Calculated properties

PdFe2 [No. 69] by AM05 → average DOS within approximately ±0.2 eV of the Fermi level 0.816 states/eV per atom, average band velocity magnitude at E_F 3.437 10⁵ m/s, spin polarization near E_F -60.45 %, largest atomic spin magnetic moment 2.755 Bohr magnetons
Pt2Mo-type VNi2, [100] axis strained by +2%, remaining dimensions unchanged by r2SCAN → average DOS within approximately ±0.2 eV of the Fermi level 0.873 states/eV per atom, average band velocity magnitude at E_F 3.387 10⁵ m/s, ΔE vs. the undeformed cell 4.816 meV/atom, uniaxial stress σ (positive in tension) 6.514 GPa
TaMoCSn [Pmm2], on the lattice of GeMoCSn by LDA → average DOS within approximately ±0.2 eV of the Fermi level 0.891 states/eV per atom, average band velocity magnitude at E_F 2.939 10⁵ m/s
Ba2Mn3As2O2 [No. 139], in the Ba2Zn3As2O2 lattice by r2SCAN (remark: doubtful) → average DOS within approximately ±0.2 eV of the Fermi level 0.490 states/eV per atom